Computed values

Compound & Space group & System & Functional & Formation energy of a 5 nm nanoparticle (slabs relaxed with an MLIP only) [eV per atom] \\
\hline
UAuCsSe$_{3}$ & Cmcm & - & r2SCAN+rVV10, with faces that PET-OMat relaxed and DFT didn't & -1.203 \\
Sn$_{2}$CaCl$_{6}$ & P4$_{2}$/mnm & face: (0 0 1) & r2SCAN+rVV10, with faces that PET-OMat relaxed and DFT didn't & -1.653 \\